First-principles data

According to r2SCAN, Co2RuMo [P4/mmm, no. 123] (lattice parameters set to TaRuCo2 values) has a N(E) within ~0.2 eV of E_F of 0.811 states/eV per atom, a mean carrier speed at the Fermi energy of 3.321 10⁵ m/s, a spin polarization near E_F of -35.24 % and a largest single-site spin moment (m_max) of 1.046 Bohr magnetons. At the PBEsol+D3(BJ) level, α′-InAg3 [Pm-3m, no. 221] (remark: doubtful) shows a N(E) within ~0.2 eV of E_F of 0.278 states/eV per atom. At the PBEsol level, Ru3TaTi2 [P4/mmm, no. 123] (remark: doubtful) shows a N(E) within ~0.2 eV of E_F of 0.539 states/eV per atom. At the PBEsol level, RuWTiC [P-6m2, no. 187] (lattice parameters set to TiWAlC values) shows a N(E) within ~0.2 eV of E_F of 0.568 states/eV per atom. At the LDA level, ZrB2 [P6/mmm] (on the lattice of TiB2) shows a N(E) within ~0.2 eV of E_F of 0.095 states/eV per atom. At the r2SCAN level, beta-Sn (ε_biax = +4.5% in the (001) plane, all other strains zero) shows a N(E) within ~0.2 eV of E_F of 0.501 states/eV per atom, a mean carrier speed at the Fermi energy of 12.62 10⁵ m/s, a ħω_p (directional average) of 8.754 eV, an in-plane Drude plasma frequency of 9.058 eV, a c-axis unscreened plasma energy of 8.112 eV and an orientationally averaged ρλ figure of merit of 8.790 10⁻¹⁶ Ω m². At the r2SCAN level, Ba2N [R-3m, no. 166] (ε_biax = +2.4% in the (0001) plane, all other strains zero) shows a N(E) within ~0.2 eV of E_F of 0.467 states/eV per atom, a mean carrier speed at the Fermi energy of 3.439 10⁵ m/s, a ħω_p (directional average) of 2.126 eV, an in-plane Drude plasma frequency of 2.583 eV, a c-axis unscreened plasma energy of 0.452 eV and an orientationally averaged ρλ figure of merit of 43.88 10⁻¹⁶ Ω m². At the PBE level, phi-In2Ag [I4/mcm, no. 140] shows a N(E) within ~0.2 eV of E_F of 0.416 states/eV per atom. At the PBEsol level, hexagonal WC (+1.2% uniaxial strain parallel to [0001]) shows a N(E) within ~0.2 eV of E_F of 0.140 states/eV per atom, a ħω_p (directional average) of 3.179 eV, an in-plane Drude plasma frequency of 3.065 eV, a c-axis unscreened plasma energy of 3.395 eV, an orientationally averaged ρλ figure of merit of 27.29 10⁻¹⁶ Ω m² and a resistivity–mean free path product in the basal plane of 28.03 10⁻¹⁶ Ω m². According to PBE, NiCoSi4 [P4/mmm, no. 123] has a N(E) within ~0.2 eV of E_F of 0.198 states/eV per atom. According to PBEsol, Cu3Ni [P-6m2, no. 187] has a N(E) within ~0.2 eV of E_F of 0.515 states/eV per atom, a mean carrier speed at the Fermi energy of 5.417 10⁵ m/s, a ħω_p (directional average) of 6.388 eV, an in-plane Drude plasma frequency of 6.716 eV, a c-axis unscreened plasma energy of 5.675 eV and an orientationally averaged ρλ figure of merit of 7.241 10⁻¹⁶ Ω m². According to PBE, 1T-PdTe2 (at p = 0.5 GPa) has a N(E) within ~0.2 eV of E_F of 0.496 states/eV per atom and a mean carrier speed at the Fermi energy of 6.366 10⁵ m/s.